hexagonal ordered Mg2PtIn0.5Al0.5 in #187, (11-20) slab, 6.7 Å thick film / HSEsol (remark: doubtful: it includes the strain energy of another functional's geometry) / surface energy: 1.21 J/m2